When interstitial O at the Σ5 (210)[001] symmetric tilt grain boundary in fcc Cu (one O atom per 0.14 nm² of GB area, tension normal to the GB at 0 K, lateral lattice parameters fixed, 30-site bicrystal, minimum width 3.6 Å, GB spacing 12 Å) is calculated with RPBE (remark: not checked against measurements), the last normal stress before it first gives way is 0.6 GPa.